First-principles data

At the optB88-vdW level, NiAs-type nickel bismuthide (+1% strain applied along the [0001] axis) shows a volume of 20 Å³/atom.